Simulation summary

When Cu2SeTe in P-6m2 (-1.6% uniaxial strain along [0001]) is calculated with PET-OMAD-S (machine-learned potential), the lowest optical phonon at the zone centre (negative if imaginary) is 92.58 cm⁻¹.

We ran PET-OMAD-S (machine-learned potential) on Pb1 S5 Sn4 in No. 139 and found that its lowest optical phonon at the zone centre (negative if imaginary) is 11.43 cm⁻¹.

When C2 N3 Nb3 Zr2 in No. 160 is calculated with PET-OMat-S (machine-learned potential), the lowest optical phonon at the zone centre (negative if imaginary) is 92.37 cm⁻¹.

We ran GFN1-xTB (tight binding) on Mo1 S1 Se1 in No. 164 (-3% biaxial strain in the (0001) plane) (remark: doubtful: it relaxed to a cell whose proportions differ from the given one's by over 8%) and found that its lowest optical phonon at the zone centre (negative if imaginary) is 21.09 cm⁻¹.